First-principles data

## amorphous form of InGaZnO4, O atom (bonded to 1 In, 1 Ga and 1 Zn at 1.83 to 2.17 Å), no defects, quench #1
HSE06 on r2SCAN geometries results
remark: such values missed their lab check; a learned potential made the glass
NQCC C_Q for ¹⁷O: 5.80 MHz